First-principles data

Ge2W (space group I4/mmm), (001) surface plane, slab: large
functional: r²SCAN
ΔE_H2O* (r2SCAN): -0.25 eV
ΔE_NH3* (r2SCAN): -0.63 eV
r2SCAN adsorption energy difference (H2O minus NH3): 0.379 eV

orthorhombic PtSi (space group Pnma)
functional: LDA
theoretical band gap: 0.0 eV
observed: band gap = 0 eV (B31, a metal, no gap)

La7Ru3 (space group Pnma), (010) surface
functional: r2SCAN+rVV10
work function φ: 2.7 eV

CsDy(C2O4)(SO4)·H2O (space group P2_1/c)
functional: G₀W₀@r2SCAN, before the exciton
remark: 4f levels left out
theoretical G₀W₀ quasiparticle gap (excitonic effects neglected): 7.31 eV

Ag2BiCuSe4 (space group I-42m), (101) surface
functional: r2SCAN+rVV10
γ_surf: 0.4 J/m2

AgCO2 (space group P2_1/c)
functional: HSE06
theoretical band gap: 4.0 eV

quadruple perovskite TmCu3Mn4O12 (space group Im-3)
functional: r²SCAN
V/N: 9 Å^3/atom

MnRuAs2 (space group P21/m)
functional: r²SCAN
ρ: 7.88 g/cm3
signed distance to the hull of all other phases (positive above): 57 meV atom⁻¹
cohesive energy per atom: 4.19 eV/atom
DOS(EF): 0.31 per eV per atom